- kesterite Cu2ZnGeS4 (space group I-4), Ge vacancy: r²SCAN with HSE06 band edges (remark: further charges may be stable) double donor level (+/2+) above E_v 0.26 eV, double donor level (+/2+) below E_c 1.65 eV